First-principles data

DFT (r2SCAN) run on amorphous InGaZnO4 of low density (5.24 g/cm³), Ga atom (bonded to 4 O; 3.60 Å from the defect) at interstitial H (charge -1; as H on metal; nearest metals Zn at 1.6 Å, Zn at 1.7 Å, In at 3.3 Å, Zn at 3.4 Å and Zn at 3.4 Å) (remark: not checked against measurements; a learned potential made the glass; usually not the lowest form at this charge; without the cell's charged background, about 0.2 eV higher per unit of positive charge; with the core hole its sign may differ) finished: initial-state Ga 1s core-level binding energy shift relative to the Ga average in the defect-free film = 0.19 eV, initial-state Ga 1s core-level binding energy shift relative to the same atom in the defect-free structure = -0.03 eV
DFT (r2SCAN) run on amorphous In-Ga-Zn oxide (In:Ga:Zn = 2:1:1), Ga atom (bonded to 4 O; 2.61 Å from the defect) at interstitial H (charge +1; as a hydroxyl; nearest metals In at 2.6 Å, Ga at 2.6 Å, In at 2.7 Å, Ga at 2.8 Å and In at 2.8 Å) (remark: not checked against measurements; a learned potential made the glass; without the cell's charged background, about 0.2 eV higher per unit of positive charge; with the core hole its sign may differ) finished: initial-state Ga 1s core-level binding energy shift relative to the Ga average in the defect-free film = 0.46 eV, initial-state Ga 1s core-level binding energy shift relative to the same atom in the defect-free structure = 0.13 eV
DFT (r2SCAN) run on Ga2O3 in the amorphous state, Ga atom (bonded to 4 O; 3.44 Å from the defect) at an O vacancy holding one H (charge -1; as H on metal; the missing O was bonded to 3 Ga; nearest metals Ga at 1.6 Å, Ga at 1.9 Å, Ga at 2.4 Å, Ga at 3.2 Å and Ga at 3.5 Å) (remark: not checked against measurements; a learned potential made the glass; metals trap two of the electrons, and in HSE06 such forms are almost never as stable as charge +1; without the cell's charged background, about 0.2 eV higher per unit of positive charge; with the core hole its sign may differ) finished: initial-state Ga 1s core-level binding energy shift relative to the Ga average in the defect-free film = 0.12 eV, initial-state Ga 1s core-level binding energy shift relative to the same atom in the defect-free structure = 0.08 eV